DFT results

Calculations on H absorbed interstitially just under the Al-terminated Al3Ta(110) surface (1.4 H atoms/nm², most stable site 2.15 to 5 Å deep) with RPBE on rescaled rev-vdW-DF2 geometries (remark: the same calculation in rev-vdW-DF2 missed its lab check on pure metals) yield a ΔE_abs for ½ H2(g) → H(abs) (exothermic negative) of 0.63 eV and an energy relative to adsorbed H of 0.47 eV.